Calculated properties

monoclinic C₁₀H₁₂IN₃O₆S in P2₁/m was studied in r2SCAN+SOC, where its spin splitting of the valence band equals 0.00 meV, its spin-splitting coefficient αVB equals 0.00 eV Å, its conduction-band spin splitting equals 0.00 meV and its spin-splitting strength α in the conduction band equals 0.00 eV Å.